Calculated properties

Crystal  Symmetry  System  Method  Remark  Surface energy [J/m²]
hexagonal Sc-Ag-Ga compound ScAgGa(10-10) surface  P-62m  19.2-Å-thick slab  mBEEF  doubtful: it includes the strain energy of another functional's geometry  1.4